Calculated properties

CCSD(T)//ωB97X-D3(BJ) run on gaseous IrO2H2, name: dihydridodioxoiridium (remark: not checked against measurements) finished: vertical IE = 9.21 eV, adiabatic ionisation potential (AIP) = 9.03 eV, vertical first electron affinity = 1.41 eV
HSE06 on r²SCAN geometries run on a-InZnO (In:Zn = 1:3), O atom (bonded to 1 In and 4 Zn; 3.90 Å from the defect) at interstitial H (charge +1; as a hydroxyl; nearest metals Zn at 2.3 Å, Zn at 2.4 Å, Zn at 2.4 Å, Zn at 2.6 Å and Zn at 2.6 Å) (remark: such values missed their lab check; a learned potential made the glass) finished: ¹⁷O NMR quadrupolar coupling parameter C_Q = -2.18 MHz
rev-vdW-DF2 run on Zn in place of one Ni atom in the top plane of the ferromagnetic Ni(111) surface (remark: this method missed its lab check on pure metals) finished: Zn-on-Ni substitutional formation energy E_form with chemical potentials from the elemental solids (Ni ferromagnetic) = -0.91 eV, energy of segregation from the corresponding site 4.0 Å deep to this site (negative if favorable) = -0.52 eV
r²SCAN-D4//ωB97X-D3(BJ) run on gas-phase dissociation Sn(dmamp)2 → Sn(dmamp) + dmamp, dmamp: 1-dimethylamino-2-methyl-2-propoxo (remark: not checked against measurements) finished: BDE(0 K) = 3.65 eV
scalar-relativistic PBE0 run on an isolated pair of neutral S and Te atoms, lowest electronic state found, relative to the separate atoms (remark: not checked against measurements) finished: V(r = 0.7 Å) = 541.4 eV, V(r = 0.8 Å) = 333.5 eV, V(r = 0.9 Å) = 214.6 eV, V(r = 1 Å) = 142.9 eV, V(r = 1.1 Å) = 96.62 eV, V(r = 1.2 Å) = 64.98 eV
RPBE on rescaled r²SCAN geometries run on cubic iridium (Ir) in Fm-3m, free-standing (110) nanofilm (thickness 1.09 nm), slab of 8 atomic layers, ordered N adlayer (9.5 atoms/nm²) on the top surface (remark: not checked against measurements) finished: adsorption energy per N atom relative to ½ N2 (negative = bound, no ZPE) = 0.92 eV
r²SCAN+rVV10 run on isolated slab with 3 metal-atom layers built from bulk P42/nmc Hf0.5Zr0.5O2 in the (101) orientation, 4 O replaced (2 F for each) per 45 Å² surface cell per side, layer-by-layer Hf/Zr ordering, indices of the 3.6 × 3.6 × 5.2 Å bulk cell (remark: not checked against measurements; the film left that phase as it relaxed, and what it became depends on the search; the phase may yet survive in DFT; the k-mesh can miss a band edge) finished: IE (higher-E_vac face) = 9.43 eV, depth of the valence band maximum below the lower of the two surface vacuum levels = 8.53 eV, depth of the conduction band minimum below the higher of the two surface vacuum levels = 4.87 eV, depth of the conduction band minimum below the lower of the two surface vacuum levels = 3.97 eV, computed bandgap (counting any surface states) = 4.56 eV
ωB97M-V//ωB97X-D3(BJ) run on gas-phase dissociation MoCp2H → MoCpH + Cp (remark: not checked against measurements; a ground state's spin is unsure) finished: BDE(0 K) = 4.93 eV
ωB97M-V//ωB97X-D3(BJ) run on gaseous BaH, name: barium monohydride finished: ΔE_relax (cation, neutral geometry → cation geometry) = -0.03 eV, change in anion energy upon geometry optimization from the neutral structure = -0.03 eV
r²SCAN-D4//ωB97X-D3(BJ) run on the gas-phase ligand exchange SiCl4 + AlH(CH3)2 → SiHCl3 + Al(CH3)2Cl (remark: not checked against measurements) finished: 298 K enthalpy of the transition structure for elementary step 2 of 2 on the singlet PES relative to infinitely separated reactants = -15.1 kJ/mol
r²SCAN+rVV10 run on P-doped silica glass (PSG, atomic P/Si = 1/8, Si32P4O74 supercell), reaction Si-O + HBr → Si-Br + H-O of one molecule with one Si-O bond, one bond chosen for product stability, 1.63 Å long, coordination 4 O at the attacked Si and 2 Si at the leaving O, angle at that O 137° (remark: the glass is a bond-switching model) finished: zero-point vibrational energy correction for the pre-reactive complex with respect to the separated molecule and glass = 0.03 eV, zero-point energy correction to the reaction energy (relative to the free gas and the empty glass) = 0.14 eV
HSE06 on r²SCAN+rVV10 geometries run on polar orthorhombic (Pca21) ZrO2 with Yb on 12.5% of the cation sites and compensating vacancies on 3.12% of the O sites, stress-free, one quasi-random Zr28Yb4O62 cell (remark: not checked against measurements; 4f levels left out) finished: computed bandgap (counting any defect levels) = 5.18 eV